Simulation summary

r2SCAN + T-matrix and Boltzmann transport gives a Pt interstitial in cubic GaAs (neutral defects at 1e20 cm⁻³) (remark: this method missed its lab check; rough, as an atom is too loosely held to be harmonic) a lattice thermal conductivity at 300 K (with only the defect's force-constant change, as if it had no mass) of 15.9 W/(m K).
PBEsol (partly with r2SCAN force constants) + T-matrix and Boltzmann transport gives As on O's site in monoclinic ZrO2 [P21/c] (threefold O site, charge +5, As relaxed off the site, like an interstitial beside a vacancy, no free-carrier scattering, 1e20 defects/cm³, averaged over directions) (remark: the same calculation in r2SCAN missed its lab check on dopants that give free carriers; the defect's scattering is probably a little low; the host's anharmonic force constants fit less well than usual) a lattice thermal conductivity at 300 K (with only the defect's force-constant change) of 7.01 W/(m K).
HSE06 (partly with r2SCAN force constants) + T-matrix and Boltzmann transport gives Mn incorporated on the Ga sublattice in monoclinic Ga₂O₃ (octahedral Ga site, charge state +1, 3 unpaired electrons, no free-carrier scattering, 1×10²⁰ cm⁻³, direction-averaged) (remark: the same calculation in r2SCAN missed its lab check on dopants that give free carriers; leaves out scattering by the defect's spin or reorientation) a lattice thermal conductivity at 300 K (with only the defect's mass change) of 16.2 W/(m K).
r2SCAN + T-matrix and Boltzmann transport predicts that Li on Si's site in 3C-SiC [F-43m] (charge -1, 2 unpaired electrons, no free-carrier scattering, 1e20 defects/cm³) (remark: this method missed its lab check on dopants that give free carriers; the defect's scattering is probably a little low; leaves out scattering by the defect's spin or reorientation; may not be converged in the phonon mesh; rough, as its electronic state depends on the k-points) has a lattice thermal conductivity at 300 K (with only the defect's force-constant change) of 222 W/(m K).